BrIPb [R3̄m], -1% isotropic strain within the (0001) plane by PET-OMAD-S+D3(BJ) (machine-learned potential) -> energy relative to the unstrained cell 0.442 meV/atom, mean in-plane stress, positive in tension -0.208 GPa
Zn5S2SeTe2 [Cm], +1% biaxial strain in the (001) plane by PBEsol -> energy relative to the unstrained cell 1.363 meV/atom, mean in-plane stress, positive in tension 0.940 GPa
zinc-blende GeSi, +2.4% isotropic strain within the (111) plane by r2SCAN -> energy relative to the unstrained cell 14.82 meV/atom, mean in-plane stress, positive in tension 4.540 GPa
monoclinic Ga₂O₃, +1% isotropic strain within the (001) plane by r2SCAN -> energy relative to the unstrained cell 2.333 meV/atom, mean in-plane stress, positive in tension 3.550 GPa
tetragonal perovskite BaO₃Pb, +2% isotropic strain within the (100) plane by r²SCAN+rVV10 -> energy relative to the unstrained cell 7.917 meV/atom, mean in-plane stress, positive in tension 3.918 GPa
pseudobrookite-type Al₂O₅Ti, -2.4% uniaxial deformation along [010] by MACE-MPA-0 (machine-learned potential) -> energy relative to the unstrained cell 5.373 meV/atom, uniaxial stress, positive in tension -6.827 GPa
WMoS4 [P-6m2], -3% uniaxial strain along [11-20] by rev-vdW-DF2 -> energy relative to the unstrained cell 12.08 meV/atom, uniaxial stress, positive in tension -7.397 GPa
CrB-type BNb, +0.8% isotropic strain within the (001) plane by SevenNet-0 (machine-learned potential) -> energy relative to the unstrained cell 1.484 meV/atom, mean in-plane stress, positive in tension 2.561 GPa